DFT results

[PBEsol+DMFT] HfCrCN [P3m1, No. 156], neutral Hf monovacancy (next to 6 N), 48-atom simulation cell: largest persistent d-electron local moment in the paramagnet = 2.508 μ_B, maximum short-time (τ = 0) d-shell moment = 2.904 μ_B
[PBEsol+DMFT] Ni4PtCo2Fe [P4mm, No. 99], neutral Ni monovacancy (next to 4 Co, 4 Ni and 4 Pt), 32-atom simulation cell: largest persistent d-electron local moment in the paramagnet = 2.461 μ_B, maximum short-time (τ = 0) d-shell moment = 2.716 μ_B